First-principles data

LiLaRu2O6 (P4/mmm), under 20 GPa by PET-OMat-S (machine-learned potential) → volume 11.0 Å³/atom